Relaxed structures from a DFT study of N on O's site near the interface of SiO2 on the polar faces of GaN

They can include metastable forms and reference structures, such as a clean host or a free molecule. Learned potentials proposed many of the starting structures, and made any amorphous part.

A periodic cell (Ga79H6N76O72Si33, charge +2, net moment 1 μB), relaxed in r2SCAN:
266
Lattice="11.4786 0 0 -0.4415 11.4701 0 0.483 -0.349 25.1699" pbc="T T T"
N 8.559 7.229 0.501
N 5.488 7.992 0.648
N 4.611 11.093 0.604
N 9.407 4.18 0.685
N 6.268 4.952 0.695
N 0.142 6.516 0.712
N 2.393 8.674 0.748
N 1.939 0.459 0.795
N 7.228 1.938 0.849
N 1.044 3.482 0.816
N 3.193 5.822 0.799
N 10.785 9.572 0.818
N 7.769 10.347 0.841
N 10.357 1.179 0.874
N 4.155 2.747 0.959
Ga 8.075 5.455 1.28
Ga 10.307 7.763 1.328
Ga 7.273 8.543 1.349
Ga 4.242 9.348 1.344
Ga 1.076 10.12 1.34
Ga 6.801 0.125 1.38
Ga 3.757 0.896 1.373
Ga 9.02 2.423 1.432
Ga 2.79 3.999 1.435
Ga 11.144 4.747 1.352
Ga 5.021 6.235 1.421
Ga 0.602 1.706 1.481
Ga 5.927 3.219 1.486
Ga 9.505 10.892 1.501
Ga 1.798 6.958 1.594
N 8.091 5.503 3.244
N 6.788 0.126 3.327
N 3.716 0.892 3.327
N 11.177 4.73 3.308
N 5.012 6.259 3.334
N 10.289 7.781 3.283
N 7.224 8.534 3.282
N 4.148 9.309 3.278
N 1.073 10.069 3.28
N 0.622 1.679 3.394
N 8.988 2.434 3.369
N 5.91 3.206 3.396
N 2.798 3.985 3.359
N 9.46 10.844 3.412
N 1.899 7.02 3.455
Ga 1.947 0.387 3.988
Ga 10.327 1.172 4.035
Ga 7.225 1.909 4.01
Ga 4.125 2.687 4.005
Ga 1.028 3.474 4.009
Ga 9.406 4.232 3.973
Ga 6.355 4.995 4.004
Ga 3.264 5.74 4.037
Ga 0.099 6.499 4.024
Ga 8.536 7.264 3.973
Ga 5.466 8.039 3.989
Ga 2.386 8.832 4.007
Ga 10.783 9.55 3.986
Ga 7.674 10.323 3.987
Ga 4.589 11.097 3.996
N 1.921 0.381 5.925
N 7.2 1.916 5.936
N 4.107 2.694 5.944
N 1.022 3.461 5.93
N 9.398 4.241 5.912
N 6.335 5 5.933
N 3.265 5.753 5.948
N 0.137 6.51 5.948
N 8.531 7.274 5.916
N 5.458 8.043 5.927
N 2.38 8.832 5.936
N 10.78 9.556 5.92
N 7.664 10.321 5.928
N 4.576 11.09 5.935
N 10.316 1.164 5.967
Ga 6.787 0.131 6.589
Ga 3.678 0.895 6.576
Ga 0.62 1.672 6.593
Ga 8.965 2.449 6.555
Ga 5.886 3.213 6.577
Ga 2.773 3.981 6.593
Ga 11.167 4.712 6.581
Ga 8.083 5.502 6.622
Ga 5.021 6.264 6.622
Ga 1.932 7.033 6.551
Ga 10.288 7.795 6.588
Ga 7.219 8.548 6.607
Ga 4.146 9.312 6.613
Ga 1.042 10.087 6.621
Ga 9.443 10.822 6.57
N 6.787 0.134 8.531
N 3.662 0.897 8.513
N 0.628 1.665 8.538
N 8.943 2.449 8.474
N 5.866 3.225 8.511
N 2.734 4.002 8.518
N 11.16 4.704 8.508
N 1.949 7.039 8.464
N 10.283 7.794 8.52
N 9.456 10.809 8.506
N 8.055 5.5 8.573
N 5.014 6.268 8.564
N 7.221 8.552 8.555
N 4.153 9.31 8.564
N 1.038 10.089 8.579
Ga 10.289 1.17 9.044
Ga 0.179 6.514 9.04
Ga 7.186 1.943 9.149
Ga 4.07 2.722 9.083
Ga 4.566 11.129 9.145
Ga 0.995 3.451 9.229
Ga 9.391 4.211 9.168
Ga 3.236 5.765 9.21
Ga 8.533 7.276 9.23
Ga 5.483 8.024 9.243
Ga 2.361 8.79 9.175
Ga 10.763 9.54 9.24
Ga 7.697 10.338 9.191
Ga 1.929 0.396 9.259
Ga 6.285 4.979 9.274
N 10.248 1.182 10.916
N 0.24 6.518 10.901
N 3.998 2.757 10.955
N 7.139 1.953 11.087
N 9.37 4.201 11.101
N 3.243 5.762 11.123
N 2.398 8.793 11.114
N 7.756 10.363 11.129
N 4.547 11.152 11.109
N 0.913 3.427 11.243
N 8.526 7.261 11.191
N 5.5 8.049 11.248
N 1.942 0.405 11.306
N 6.225 4.956 11.278
N 10.797 9.483 11.256
Ga 4.15 9.347 11.516
Ga 11.118 4.844 11.648
Ga 6.812 0.157 11.708
Ga 0.444 1.568 11.74
Ga 8.932 2.409 11.692
Ga 5.733 3.116 11.733
Ga 10.362 7.592 11.708
Ga 9.548 10.903 11.708
Ga 3.766 1.046 11.758
Ga 2.737 3.997 11.814
Ga 8.027 5.447 11.797
Ga 1.913 6.995 11.819
Ga 7.289 8.608 11.897
Ga 1.102 10.025 11.915
Ga 4.92 6.271 11.999
O 10.621 6.058 13.088
O 10.942 0.313 13.217
O 4.906 2.026 13.189
H 2.772 3.939 13.334
H 1.708 6.905 13.326
O 8.901 1.959 13.445
O 6.17 11.233 13.427
O 8.166 5.321 13.587
O 1.41 9.688 13.65
O 7.442 8.899 13.687
O 4.758 6.443 13.817
Si 9.792 0.906 14.278
Si 9.59 5.582 14.272
Si 7.059 10.309 14.397
Si 4.955 2.408 14.791
O 8.457 11.104 14.766
O 6.024 3.642 14.879
Si 2.331 9.489 14.937
O 3.52 10.614 14.865
O 10.124 4.231 14.953
O 3.067 8.055 15.042
Si 3.887 6.665 15.165
O 3.485 2.848 15.293
O 2.809 5.439 15.326
O 9.601 6.807 15.33
O 10.539 1.661 15.495
O 5.45 1.168 15.685
O 0.959 3.467 15.662
O 6.055 10.171 15.678
Si 10.87 3.19 15.934
Si 2.479 3.964 15.899
Si 4.712 11.054 15.884
O 7.322 5.827 16.061
Si 6.742 4.297 16.182
O 1.443 9.712 16.259
Si 8.464 6.934 16.459
O 4.74 6.745 16.586
O 8.089 8.505 16.644
O 7.88 3.279 16.705
O 10.334 9.964 16.734
O 5.594 4.399 17.331
Si 0.312 9.614 17.371
Si 8.891 9.684 17.425
O 4.167 10.832 17.392
O 10.334 3.36 17.474
O 2.641 4.005 17.487
O 7.935 10.971 17.645
Si 5.209 5.879 17.895
O 9.039 6.49 17.908
Si 8.804 3.191 18.042
O 0.251 8.1 17.994
O 0.698 10.718 18.516
O 8.575 1.801 18.821
Si 2.633 4.833 18.85
O 6.526 6.372 18.765
Si 4.774 -0.045 18.875
O 3.977 5.744 18.94
O 9.31 9.249 18.947
Si 7.893 0.346 18.951
O 1.324 5.787 18.979
O 6.298 0.431 19.088
O 3.836 1.263 19.096
O 8.329 4.336 19.102
Si 8.077 5.937 19.087
Si 0.844 7.301 19.265
O 2.181 8.135 19.656
O 3.921 10.206 19.899
Si 1.019 -0.193 20.029
O 2.639 3.665 19.957
Si 2.958 2.103 20.175
O 1.532 1.32 20.253
Si 9.289 10.116 20.316
O 7.973 11.047 20.298
O 8.586 6.561 20.499
O 11.213 7.232 20.485
O 10.533 11.13 20.522
Si 2.733 9.34 20.551
O 1.509 10.323 20.968
Si 9.777 7.39 21.21
O 9.362 8.941 21.425
O 3.833 2.151 21.535
O 3.112 8.619 21.979
O 5.535 0.368 22.506
Si 4.75 1.736 22.762
O 9.819 6.817 22.795
O 0.804 7.837 23.319
Si 2.162 8.684 23.26
O 5.611 3.004 23.386
O 5.479 8.846 23.41
O 2.325 5.414 23.487
O 1.141 1.019 23.626
O 9.853 2.186 23.612
O 8.503 4.391 23.55
O 11.172 4.547 23.571
O 7.188 6.471 23.62
O 4.89 6.223 23.653
O 7.764 -0.33 23.799
O 8.206 8.601 23.815
O 2.093 10.198 23.787
O 9.922 10.573 23.808
Ga 5.567 10.655 23.77
O 3.684 1.243 23.94
Ga 6.745 4.337 23.934
Ga 0.624 6.054 23.868
Si 8.706 7.071 23.931
Si 9.884 3.722 24.037
Si 5.917 7.471 24.044
Ga 10.892 0.815 24.074
Si 2.414 0.29 24.21
Si 8.455 10.133 24.245
Si 3.458 6.056 24.353
N 3 7.844 24.624
H 7.74 1.549 24.995
H 1.529 3.095 24.962
H 11.19 9.302 24.969
H 4.675 2.442 25.115

A periodic cell (Ga79H6N76O72Si33, charge +1), relaxed in r2SCAN:
266
Lattice="11.4786 0 0 -0.4415 11.4701 0 0.483 -0.349 25.1699" pbc="T T T"
N 8.564 7.213 0.51
N 4.63 11.068 0.601
N 9.411 4.168 0.694
N 6.263 4.943 0.712
N 0.153 6.498 0.723
N 5.489 7.982 0.652
N 1.946 0.418 0.815
N 1.054 3.46 0.826
N 3.199 5.807 0.836
N 2.437 8.665 0.823
N 10.787 9.552 0.824
N 10.371 1.17 0.888
N 7.237 1.927 0.858
N 7.782 10.341 0.85
N 4.157 2.727 0.965
Ga 11.156 4.735 1.348
Ga 8.073 5.442 1.275
Ga 10.315 7.742 1.32
Ga 7.268 8.534 1.337
Ga 4.2 9.319 1.338
Ga 1.105 10.051 1.33
Ga 6.803 0.107 1.371
Ga 3.77 0.868 1.358
Ga 9.029 2.411 1.433
Ga 2.8 3.997 1.437
Ga 5.016 6.231 1.432
Ga 0.625 1.68 1.483
Ga 5.93 3.206 1.484
Ga 9.523 10.876 1.5
Ga 1.809 6.99 1.588
N 8.1 5.488 3.249
N 6.8 0.113 3.33
N 3.73 0.873 3.328
N 11.186 4.712 3.314
N 10.3 7.764 3.287
N 7.236 8.521 3.282
N 4.168 9.299 3.303
N 1.083 10.048 3.292
N 0.636 1.661 3.402
N 8.999 2.419 3.376
N 5.92 3.191 3.402
N 2.81 3.966 3.369
N 5.024 6.248 3.352
N 9.474 10.828 3.417
N 1.908 7.002 3.471
Ga 1.961 0.363 3.978
Ga 10.339 1.156 4.029
Ga 7.234 1.893 4.005
Ga 4.134 2.667 3.998
Ga 1.04 3.458 4.005
Ga 9.416 4.219 3.967
Ga 6.363 4.982 4
Ga 3.27 5.728 4.032
Ga 0.114 6.483 4.017
Ga 8.547 7.251 3.965
Ga 5.478 8.032 3.989
Ga 2.403 8.813 4.005
Ga 10.799 9.532 3.98
Ga 7.685 10.308 3.977
Ga 4.603 11.077 3.993
N 1.934 0.365 5.926
N 7.212 1.9 5.938
N 4.119 2.677 5.946
N 1.033 3.445 5.934
N 9.408 4.226 5.915
N 6.347 4.983 5.938
N 8.541 7.258 5.918
N 5.472 8.027 5.937
N 2.392 8.816 5.946
N 10.79 9.54 5.923
N 7.676 10.306 5.928
N 4.589 11.077 5.943
N 10.327 1.148 5.969
N 3.277 5.736 5.953
N 0.146 6.494 5.952
Ga 8.976 2.433 6.548
Ga 1.943 7.017 6.544
Ga 6.8 0.115 6.583
Ga 3.69 0.879 6.57
Ga 0.633 1.655 6.584
Ga 5.897 3.197 6.57
Ga 2.786 3.965 6.586
Ga 11.178 4.697 6.575
Ga 8.094 5.487 6.615
Ga 5.032 6.248 6.616
Ga 10.299 7.779 6.581
Ga 7.232 8.533 6.602
Ga 4.159 9.297 6.608
Ga 1.054 10.07 6.613
Ga 9.454 10.806 6.562
N 6.8 0.118 8.533
N 3.673 0.882 8.514
N 0.638 1.649 8.537
N 8.954 2.433 8.473
N 5.877 3.208 8.511
N 2.745 3.986 8.517
N 11.171 4.688 8.508
N 1.96 7.023 8.464
N 10.292 7.778 8.52
N 9.466 10.794 8.506
N 8.066 5.485 8.573
N 5.025 6.251 8.565
N 7.233 8.537 8.557
N 4.164 9.294 8.568
N 1.048 10.073 8.579
Ga 10.3 1.154 9.038
Ga 0.189 6.498 9.033
Ga 7.197 1.927 9.144
Ga 4.081 2.706 9.077
Ga 4.578 11.113 9.139
Ga 1.007 3.435 9.22
Ga 9.402 4.195 9.161
Ga 3.247 5.749 9.203
Ga 8.543 7.261 9.226
Ga 5.494 8.007 9.236
Ga 2.37 8.773 9.166
Ga 10.774 9.525 9.232
Ga 7.708 10.323 9.187
Ga 1.939 0.38 9.25
Ga 6.296 4.962 9.266
N 10.259 1.166 10.914
N 0.248 6.502 10.897
N 4.009 2.741 10.953
N 7.15 1.937 11.086
N 9.38 4.184 11.097
N 3.252 5.747 11.12
N 2.406 8.777 11.109
N 7.766 10.347 11.13
N 4.557 11.135 11.109
N 0.924 3.412 11.239
N 8.535 7.245 11.193
N 5.509 8.031 11.247
N 1.952 0.389 11.303
N 6.235 4.939 11.275
N 10.807 9.467 11.255
Ga 4.158 9.329 11.505
Ga 11.127 4.827 11.64
Ga 6.822 0.141 11.706
Ga 0.457 1.555 11.729
Ga 8.942 2.393 11.688
Ga 5.743 3.1 11.729
Ga 10.372 7.577 11.7
Ga 9.558 10.887 11.704
Ga 3.775 1.029 11.751
Ga 2.748 3.981 11.809
Ga 8.037 5.429 11.791
Ga 1.922 6.979 11.812
Ga 7.297 8.593 11.896
Ga 1.112 10.009 11.908
Ga 4.929 6.254 11.991
O 10.633 6.035 13.086
O 10.948 0.292 13.216
O 4.91 2.009 13.189
H 2.782 3.926 13.33
H 1.713 6.895 13.318
O 8.915 1.946 13.444
O 6.185 11.234 13.43
O 8.177 5.297 13.581
O 1.422 9.681 13.646
O 7.439 8.89 13.688
O 4.764 6.412 13.812
Si 9.802 0.89 14.276
Si 9.6 5.563 14.267
Si 7.064 10.301 14.398
Si 4.959 2.392 14.79
O 8.465 11.091 14.769
O 6.031 3.624 14.873
Si 2.341 9.474 14.933
O 3.527 10.603 14.871
O 10.132 4.217 14.96
O 3.085 8.042 15.022
Si 3.895 6.647 15.157
O 3.491 2.84 15.293
O 2.81 5.427 15.329
O 9.606 6.795 15.317
O 10.549 1.645 15.493
O 5.45 1.156 15.692
O 0.966 3.452 15.671
O 6.061 10.165 15.68
Si 10.876 3.173 15.938
Si 2.485 3.952 15.907
Si 4.714 11.042 15.896
O 7.329 5.812 16.047
Si 6.749 4.283 16.174
O 1.454 9.678 16.256
Si 8.471 6.918 16.45
O 4.748 6.735 16.576
O 8.098 8.489 16.639
O 7.885 3.265 16.7
O 10.352 9.931 16.73
O 5.599 4.388 17.32
Si 0.329 9.585 17.376
Si 8.907 9.663 17.423
O 4.168 10.813 17.4
O 10.336 3.339 17.476
O 2.651 3.992 17.493
O 7.957 10.955 17.639
Si 5.218 5.869 17.886
O 9.049 6.465 17.894
Si 8.804 3.175 18.042
O 0.275 8.073 17.999
O 0.713 10.7 18.507
O 6.538 6.365 18.744
O 8.57 1.784 18.817
Si 4.782 -0.084 18.895
Si 2.653 4.816 18.862
O 3.992 5.736 18.934
O 9.322 9.226 18.941
Si 7.906 0.32 18.951
O 1.345 5.768 18.992
O 6.311 0.391 19.082
O 3.856 1.232 19.122
O 8.328 4.322 19.096
Si 8.086 5.926 19.08
Si 0.853 7.279 19.286
O 2.172 8.123 19.697
O 3.935 10.162 19.906
Si 1.037 -0.201 20.02
O 2.688 3.647 19.965
O 1.527 1.324 20.221
Si 2.972 2.078 20.194
Si 9.308 10.093 20.314
O 7.991 11.024 20.292
O 8.579 6.556 20.485
O 11.198 7.188 20.47
O 10.547 11.114 20.5
Si 2.741 9.323 20.598
O 1.537 10.347 20.968
Si 9.778 7.362 21.221
O 9.385 8.923 21.419
O 3.813 2.099 21.571
O 3.126 8.617 22.014
O 5.562 0.329 22.491
Si 4.761 1.683 22.782
O 9.796 6.776 22.782
O 0.809 7.777 23.26
Si 2.207 8.579 23.34
O 5.594 8.808 23.343
O 5.609 2.96 23.402
O 2.365 5.329 23.527
O 1.177 0.993 23.64
O 9.882 2.184 23.611
O 8.464 4.345 23.571
O 11.152 4.56 23.582
O 7.202 6.481 23.636
O 4.941 6.094 23.686
O 8.291 8.609 23.821
O 2.05 10.118 23.83
Ga 5.589 10.603 23.758
O 9.941 10.593 23.811
O 7.337 11.133 23.81
Ga 6.69 4.363 23.941
Ga 0.681 6.027 23.872
Si 8.715 7.069 23.939
O 3.718 1.145 23.959
Si 9.872 3.72 24.042
Ga 10.924 0.823 24.088
Si 5.883 7.432 24.052
Si 2.425 0.215 24.227
Si 8.481 10.137 24.254
Si 3.466 6.065 24.382
N 3.116 7.786 24.607
H 7.745 1.543 25.003
H 1.548 3.077 24.972
H 11.203 9.282 24.973
H 4.682 2.433 25.121

A periodic cell (Ga79H6N76O72Si33, charge +3), relaxed in r2SCAN:
266
Lattice="11.4786 0 0 -0.4415 11.4701 0 0.483 -0.349 25.1699" pbc="T T T"
N 8.56 7.229 0.505
N 4.611 11.095 0.606
N 9.409 4.181 0.694
N 6.268 4.955 0.7
N 0.143 6.517 0.719
N 5.487 7.994 0.652
N 2.393 8.67 0.743
N 1.942 0.46 0.797
N 1.046 3.483 0.821
N 3.192 5.826 0.806
N 10.788 9.571 0.821
N 7.772 10.347 0.846
N 10.359 1.18 0.878
N 7.23 1.94 0.853
N 4.157 2.748 0.963
Ga 8.074 5.456 1.28
Ga 10.307 7.762 1.328
Ga 7.276 8.543 1.348
Ga 4.253 9.354 1.347
Ga 1.078 10.124 1.338
Ga 6.805 0.127 1.376
Ga 3.759 0.899 1.372
Ga 9.023 2.424 1.432
Ga 2.792 4.001 1.435
Ga 11.145 4.747 1.354
Ga 5.02 6.236 1.423
Ga 0.605 1.707 1.48
Ga 5.929 3.222 1.485
Ga 9.508 10.894 1.5
Ga 1.797 6.955 1.599
N 8.094 5.504 3.25
N 6.79 0.126 3.328
N 3.718 0.894 3.331
N 11.18 4.731 3.316
N 5.014 6.26 3.341
N 10.292 7.782 3.288
N 7.226 8.534 3.286
N 4.15 9.311 3.282
N 1.076 10.07 3.284
N 0.625 1.681 3.398
N 8.991 2.435 3.374
N 5.913 3.208 3.4
N 2.801 3.987 3.365
N 9.463 10.844 3.415
N 1.901 7.022 3.464
Ga 1.95 0.389 3.986
Ga 10.33 1.173 4.032
Ga 7.228 1.91 4.007
Ga 4.128 2.689 4.003
Ga 1.032 3.475 4.008
Ga 9.409 4.234 3.971
Ga 6.358 4.996 4.002
Ga 3.267 5.741 4.038
Ga 0.1 6.5 4.025
Ga 8.539 7.265 3.972
Ga 5.47 8.038 3.988
Ga 2.387 8.834 4.008
Ga 10.785 9.551 3.984
Ga 7.677 10.323 3.983
Ga 4.592 11.101 3.994
N 1.924 0.383 5.928
N 7.204 1.917 5.938
N 4.11 2.696 5.949
N 1.027 3.463 5.938
N 9.403 4.243 5.918
N 6.339 5.002 5.938
N 8.535 7.276 5.921
N 5.461 8.044 5.932
N 2.383 8.834 5.944
N 10.784 9.557 5.924
N 7.668 10.322 5.929
N 4.579 11.092 5.938
N 10.319 1.165 5.97
N 3.267 5.755 5.958
N 0.141 6.513 5.957
Ga 6.792 0.132 6.584
Ga 3.682 0.896 6.573
Ga 0.623 1.672 6.59
Ga 8.968 2.45 6.551
Ga 5.891 3.214 6.572
Ga 2.779 3.981 6.59
Ga 11.172 4.713 6.579
Ga 8.088 5.504 6.619
Ga 5.026 6.266 6.62
Ga 1.936 7.036 6.551
Ga 10.291 7.798 6.586
Ga 7.224 8.551 6.604
Ga 4.15 9.315 6.611
Ga 1.044 10.09 6.62
Ga 9.445 10.825 6.566
N 6.791 0.135 8.53
N 3.664 0.9 8.516
N 0.63 1.667 8.542
N 8.946 2.452 8.474
N 5.868 3.227 8.512
N 2.735 4.005 8.529
N 11.164 4.708 8.517
N 1.951 7.044 8.476
N 10.286 7.797 8.527
N 9.459 10.811 8.507
N 8.058 5.503 8.576
N 5.015 6.269 8.572
N 7.224 8.554 8.557
N 4.156 9.312 8.568
N 1.04 10.093 8.585
Ga 10.291 1.171 9.043
Ga 0.179 6.516 9.039
Ga 7.19 1.942 9.145
Ga 4.078 2.719 9.076
Ga 4.57 11.131 9.142
Ga 0.995 3.448 9.229
Ga 9.393 4.211 9.166
Ga 3.24 5.767 9.199
Ga 8.535 7.278 9.231
Ga 5.487 8.028 9.243
Ga 2.366 8.8 9.172
Ga 10.765 9.546 9.242
Ga 7.7 10.34 9.19
Ga 1.93 0.4 9.262
Ga 6.29 4.978 9.27
N 10.247 1.187 10.915
N 0.239 6.527 10.908
N 3.994 2.766 10.956
N 7.14 1.957 11.084
N 9.374 4.205 11.102
N 3.241 5.774 11.138
N 2.404 8.807 11.12
N 7.757 10.366 11.13
N 4.548 11.16 11.106
N 8.529 7.264 11.193
N 5.501 8.054 11.249
N 1.942 0.413 11.313
N 0.908 3.431 11.262
N 6.227 4.958 11.276
N 10.798 9.49 11.26
Ga 4.16 9.359 11.526
Ga 6.813 0.163 11.712
Ga 8.931 2.413 11.695
Ga 5.739 3.121 11.737
Ga 11.112 4.853 11.663
Ga 10.358 7.606 11.72
Ga 9.544 10.91 11.711
Ga 3.768 1.048 11.763
Ga 0.435 1.562 11.762
Ga 2.738 3.998 11.787
Ga 8.028 5.454 11.799
Ga 1.914 7.018 11.79
Ga 7.29 8.613 11.901
Ga 1.097 10.039 11.923
Ga 4.938 6.283 12.002
O 10.632 6.068 13.097
O 10.948 0.33 13.215
O 4.914 2.024 13.177
H 2.77 3.97 13.325
H 1.687 6.931 13.313
O 8.893 1.956 13.443
O 6.16 11.214 13.422
O 8.178 5.313 13.582
O 7.435 8.888 13.691
O 1.387 9.677 13.653
O 4.77 6.437 13.814
Si 9.786 0.908 14.282
Si 9.595 5.582 14.282
Si 7.055 10.3 14.4
O 8.457 11.095 14.745
Si 4.954 2.404 14.785
O 6.017 3.64 14.877
O 10.137 4.227 14.945
Si 2.318 9.478 14.936
O 3.518 10.591 14.855
O 3.044 8.031 14.998
Si 3.877 6.651 15.149
O 3.469 2.847 15.248
O 2.785 5.421 15.248
O 9.598 6.806 15.333
O 10.524 1.659 15.502
O 5.43 1.159 15.676
O 0.954 3.446 15.67
O 6.051 10.171 15.679
Si 10.861 3.185 15.944
Si 2.469 3.957 15.878
Si 4.7 11.043 15.885
O 7.31 5.833 16.047
Si 6.739 4.299 16.18
O 1.446 9.689 16.264
Si 8.455 6.935 16.46
O 4.699 6.718 16.581
O 8.086 8.507 16.638
O 7.882 3.285 16.695
O 10.337 9.954 16.73
O 5.593 4.395 17.329
Si 0.31 9.603 17.378
Si 8.893 9.681 17.425
O 4.15 10.82 17.387
O 10.325 3.364 17.478
O 2.675 4.051 17.453
O 7.942 10.971 17.636
Si 5.199 5.87 17.901
O 9.029 6.485 17.905
Si 8.793 3.192 18.044
O 0.246 8.089 17.996
O 0.699 10.709 18.517
O 8.56 1.799 18.815
Si 2.631 4.834 18.845
O 6.519 6.378 18.753
Si 4.768 -0.062 18.874
Si 7.89 0.339 18.945
O 9.309 9.243 18.944
O 3.978 5.74 18.956
O 1.317 5.777 18.971
O 6.293 0.411 19.072
O 3.834 1.249 19.094
O 8.311 4.335 19.099
Si 8.068 5.937 19.087
Si 0.838 7.289 19.267
O 2.179 8.117 19.657
O 2.623 3.643 19.922
O 3.915 10.19 19.896
Si 1.018 -0.207 20.034
Si 2.958 2.09 20.173
O 1.536 1.302 20.265
Si 9.285 10.111 20.315
O 7.97 11.042 20.292
O 8.578 6.559 20.498
O 11.209 7.221 20.487
O 10.53 11.122 20.52
Si 2.73 9.323 20.552
O 1.503 10.302 20.971
Si 9.772 7.385 21.209
O 9.356 8.937 21.424
O 3.837 2.163 21.53
O 3.113 8.605 21.98
O 5.535 0.375 22.503
Si 4.749 1.745 22.76
O 9.818 6.814 22.795
O 0.805 7.839 23.331
Si 2.173 8.68 23.268
O 5.61 3.009 23.392
O 5.479 8.849 23.412
O 2.326 5.412 23.492
O 1.141 1.018 23.63
O 9.846 2.186 23.623
O 8.505 4.402 23.566
O 11.176 4.543 23.582
O 7.185 6.473 23.624
O 4.891 6.218 23.66
O 7.764 -0.329 23.808
O 8.207 8.6 23.82
O 2.105 10.197 23.791
O 9.923 10.573 23.814
Ga 5.566 10.659 23.761
O 3.685 1.248 23.939
Ga 6.742 4.345 23.933
Ga 0.627 6.052 23.869
Si 8.705 7.068 23.932
Si 9.884 3.723 24.043
Si 5.912 7.471 24.046
Ga 10.892 0.816 24.073
Si 2.418 0.29 24.208
Si 8.456 10.132 24.247
Si 3.455 6.065 24.357
N 3.004 7.843 24.628
H 7.743 1.554 24.999
H 1.53 3.098 24.966
H 11.192 9.301 24.972
H 4.676 2.445 25.118
